First-principles data

Formula & Symmetry & Method & Result \\
\hline
Ag2ZrS3 & C2/m & r²SCAN & elastic constant C44 4.1 GPa; elastic constant C55 24.6 GPa; elastic constant C66 5.5 GPa; elastic constant C15 -19.2 GPa; elastic constant C25 -15.2 GPa; elastic constant C35 -22.9 GPa \\
Hf2TiNi4As4 & Pm & r²SCAN & elastic constant C44 85.6 GPa; elastic constant C55 67.6 GPa; elastic constant C66 77.8 GPa; elastic constant C15 6.2 GPa; elastic constant C25 2.5 GPa; elastic constant C35 8.6 GPa \\
Tl4CdV5O15Cl & P4, #75 & r²SCAN & elastic constant C16 1.8 GPa \\
SrCuGaF6 & C2 & r²SCAN & elastic constant C11 115 GPa; elastic constant C12 56.8 GPa; elastic constant C13 54.2 GPa; elastic constant C22 70.0 GPa; elastic constant C23 39.8 GPa; elastic constant C33 70.1 GPa \\
TiVPt6 & P4/mmm, #123 & r²SCAN & elastic constant C11 364 GPa; elastic constant C12 200 GPa; elastic constant C13 196 GPa; elastic constant C33 366 GPa; elastic constant C44 141 GPa; elastic constant C66 146 GPa \\
C8H14N4O & P-1, #2 & r²SCAN+rVV10 & elastic constant C44 4.5 GPa; elastic constant C55 8.0 GPa; elastic constant C66 8.1 GPa; elastic constant C14 -1.1 GPa; elastic constant C15 2.7 GPa; elastic constant C16 -4.9 GPa \\
AlRuO4 & P21/c & r²SCAN & elastic constant C46 -34.3 GPa \\
PdTe2 (palladium ditelluride) & Pa-3, #205 & r²SCAN & elastic constant C11 105 GPa; elastic constant C12 61.2 GPa; elastic constant C44 25.6 GPa \\